Calculated properties

PBEsol gives the (110) face of rock-salt AsIn [Fm-3m] (12.0 Å film) a DOS within ~0.2 eV of EF of 0.561 states/eV per atom.
PET-OMat-S (machine-learned potential) gives the (100) face of GaNiTa [I4mm] (11.4 Å film) a surface energy per unit area of 2.22 J m⁻².
PBEsol gives a S dopant on an I site (S_I) in a sheet of HISr (1 in 8) a total magnetization of the cell of 1 μB.
r2SCAN gives a neutral Te vacancy in HfZrCTe [P63mc] (32-atom cell) a DOS within ~0.4 eV of EF of 0.307 states/eV per atom.
r2SCAN+rVV10 gives Mg5Pt6In [Immm] a DOS within ~0.4 eV of EF of 0.212 states/eV per atom.
r2SCAN+rVV10 gives neutral O at an interstitial site (O_i) in Mn3NPt [P-4m2] (40-atom cell, from the pure elements) an energy of formation of -0.67 eV.
optB86b-vdW gives a neutral Pb interstitial in MgPb2S2Se [I4/mmm] (30-atom cell, from the pure elements) (remark: doubtful: it includes the strain energy of another functional's geometry) an energy of formation of 2.34 eV.
PBEsol gives the (110) face of Ge3Sn [Pmm2] (3.5 Å film, hydrogen-capped) an ionization energy of 5.76 eV.